Task: estimate the ωB97M-V/SMD//B3LYP-D4 result for Ge–Si bond oxidation in Ge(GeH$_{3}$)$_{2}$(OH)-SiH$_{3}$ (SiGe cluster model) by aqueous H$_{2}$O$_{2}$ (3 further explicit waters, etchant at 1 mol/L, multistep oxidation) (remark: this method missed its lab check; ωB97M-V's barriers for Ge and SiGe are far above those from measured etch rates).
Answer: gas-phase electronic contribution to the activation free energy at 25 °C -34.3 kJ mol⁻¹, contribution of implicit solvation to the free energy of activation at 25 °C 71.6 kJ mol⁻¹, ΔZPE‡ at 25 °C 3.2 kJ mol⁻¹, thermal enthalpy correction to ΔG‡ (excluding ZPE) at 25 °C -0.7 kJ mol⁻¹ and entropic contribution (−TΔS‡) to the Gibbs free energy of activation at 25 °C 55.7 kJ mol⁻¹

Task: estimate the RPBE//r²SCAN+rVV10 result for the reaction S(g) → S(surface) on initially bare Al(111), after adsorbing 10.9 S per nm² (0.83 nm² cell) (remark: r2SCAN+rVV10 missed its lab check; a rebuilt layer, which a real surface needn't reach).
Answer: mean energy of reaction for building up this coverage from zero -4.40 eV

Task: estimate the detailed balance with unit sticking on optB88-vdW//rev-vdW-DF2 result for Mo(C$_{6}$H$_{6}$)$_{2}$(ads) on β-Mo$_{2}$N(001) (Mo/N-term.) (remark: the same calculation in rev-vdW-DF2 missed its lab check on binding energies).
Answer: log10 of the desorption rate constant in s⁻¹ at 200 °C -0.6, log10 of the desorption rate constant in s⁻¹ at 300 °C 2.5 and log10 of the desorption rate constant in s⁻¹ at 400 °C 4.6

Q: What does r²SCAN+rVV10 give for one Ne atom in Si$_{27}$C$_{18}$O$_{45}$H$_{54}$ model of porous organosilicate glass (SiCOH) with two methyls for every three silicon atoms (at one cell's bottleneck, centred 2.72 Å from the nearest atom of the undisturbed glass, closest contact Ne to H 2.74 Å, at the transition state) (remark: the glass is a bond-switching model; the top is approximate, as no saddle converged)?
A: The neon partial charge from Bader analysis is -0.01 e, the largest single-atom displacement of the glass network is 0.03 Å and the glass deformation energy E$_{def}$ is 0.00 eV.

Task: estimate the binary-encounter-Bethe (BEB) theory on Hartree-Fock orbitals with an ωB97M-V threshold result for gaseous C4H2 (name: butadiyne) (remark: not checked against measurements).
Answer: electron energy at which the ionization cross section peaks 72 eV

Q: What does optB88-vdW//r²SCAN+rVV10 give for FC6H4NH2 adsorbed on a-Si$_{3}$N$_{4}$ surface bearing 4.3 NH$_{2}$ groups and 4.3 NH groups per nm² (1.16 nm² cell) (remark: not checked against measurements; one patch of a glass that a learned potential made; the reference surface relaxed to a lower form; the slab has a lower form)?
A: The adsorption energy for molecular (undissociated) adsorption, negative if favourable is -1.01 eV.

Q: What does PBEsol on r²SCAN+rVV10 geometries give for a coherent periodic TiO$_{2}$/HfO$_{2}$ multilayer in the anatase structure with (001)-oriented layers (1 and 1 cation planes in turn, stress-free, space group C2, the ideal anatase cell's axes a ≤ b) (remark: not checked against measurements)?
A: The average BEC of Hf along a is 5.12 e, the bb component of the Born effective charge tensor averaged over Hf sites is 5.12 e, the site-averaged BEC of Hf along c is 5.31 e, the average BEC of Ti along a is 6.20 e, the bb component of the Born effective charge tensor averaged over Ti sites is 6.20 e and the site-averaged BEC of Ti along c is 5.14 e.

Q: What does BEEF-vdW on rescaled rev-vdW-DF2 geometries give for a single Ge-for-Si substitution in the terminating Si plane of TaSi$_{2}$(10-12) (remark: the same calculation in rev-vdW-DF2 missed its lab check on pure metals)?
A: The formation energy of substitutional Ge on the Si site (referenced to the elemental solids) is -0.17 eV and the segregation energy relative to the equivalent site 4.2 Å below the surface (negative if this site is favored) is -0.75 eV.

Task: estimate the r²SCAN on r²SCAN+rVV10 geometries result for an N atom (in C8H25N4Zr; bonded to H, 2 C and Zr; donating an H bond to O) of reacted Zr(NMe2)4 (turned into C8H25N4Zr (with H from the slab, on Hf and O)) on OH-terminated amorphous HfO$_{2}$ (6.7 OH nm⁻²) (coverage 0.84 per nm²) (remark: one small patch, and a learned potential made the glass; other products may be lower).
Answer: ground-state Bader charge of N -1.25 e, QTAIM charge of N in the presence of the core hole, including the hole's charge -1.22 e and increase in the adsorbate's Bader electron population with the core hole (an overestimate of the charge transfer) 0.13

Task: estimate the r²SCAN+rVV10 result for a stack of h-BN on monolayer WSe2 (interface 2) (remark: the same calculation in HSE06 missed its lab check).
Answer: valence band offset (VBM of monolayer WSe2 less that of h-BN) 1.11 eV and conduction band offset (CBM of h-BN less that of monolayer WSe2) 2.22 eV

Task: estimate the RPBE result for sulfur substituting for silicon at the Σ5 (310)[001] symmetric tilt grain boundary in fluorite NiSi$_{2}$ (one solute atom per 0.92 nm²) (remark: not checked against measurements; the fracture surfaces are metastable; the cut leaves faces that lie above the crystal's plain ones).
Answer: Rice-Wang change in work of separation per solute atom, solute at its most stable site on either fracture surface (negative if embrittling) -1.59 eV

Q: What does r²SCAN with HSE06 band edges give for Li on the Si site (Li$_{Si}$) in 4H-SiC (on the 2a site with 4 C neighbours at a mean 1.88 Å)?
A: The zero-phonon line (ZPL) for hole capture at q = -2 is 1.74 eV, the relaxation energy E$_{rel}$ (hole capture, initial charge -2) is 0.22 eV, the avg. phonon energy (h⁺ capture at q = -2) is 79 meV, the Huang–Rhys factor (lower bound) for hole capture in the -2 charge state is 2.7, the classical barrier for nonradiative hole capture in charge state -2 is 2.67 eV and the free-to-bound emission linewidth at 300 K (hole capture in charge state -2) is 0.32 eV.

Q: What does ωB97M-V//PBE0-D3(BJ) give for the gas-phase reaction Ni(dmap)2 + HF → NiF(dmap) + Hdmap (dmap: 1-dimethylamino-2-propoxo) (remark: not checked against measurements; unsure, as CCSD(T) disagrees; a ground state's spin is unsure)?
A: The ΔH_298K for the reaction is 51.9 kJ mol⁻¹, the Gibbs free energy change of the reaction at 298 K and 1 bar is 22 kJ mol⁻¹, the Gibbs free energy change of the reaction at 500 K and 1 bar is 2 kJ mol⁻¹ and the Gibbs free energy change of the reaction at 700 K and 1 bar is -17 kJ mol⁻¹.

Q: What does scalar-relativistic r²SCAN give for the Ne + Kr system (two neutral atoms in free space) (lowest electronic state found, spin-unrestricted)?
A: The N↑ − N↓ at 0.15 Å separation is 2, the N↑ − N↓ at 0.2 Å separation is 2, the N↑ − N↓ at 0.25 Å separation is 2, the N↑ − N↓ at 0.3 Å separation is 2, the N↑ − N↓ at 0.35 Å separation is 0.00 and the N↑ − N↓ at 0.4 Å separation is 0.00.

Q: What does DLPNO-CCSD(T)/CBS//B3LYP-D4 plus ωB97M-V/SMD solvation give for the attack of two HF molecules in water that cleaves the Si–O bond of Si(OH)$_{3}$-OSiH$_{3}$ (a molecular model of SiO$_{2}$) (3 further explicit waters, etchant at 1 mol/L, its parts already together, associative path) (remark: this method missed its lab check; the change with temperature is unreliable)?
A: The log10 of the Eyring rate constant per bond (s⁻¹) at 80 °C and 1 M preassociated etchant is 1.3.

Task: estimate the RPBE//r²SCAN+rVV10 result for the removal of one surface atom as SiH4(g) on initially bare NiSi(010), in the setting Pnma, whose b is the shortest axis, after adsorbing 21.3 H per nm² (1.13 nm² cell) (remark: not checked against measurements; a rebuilt layer, which a real surface needn't reach; an upper bound; the starting surface has a lower form).
Answer: energy cost of removal at the easiest site found, with any ligands abstracted from the surface 0.40 eV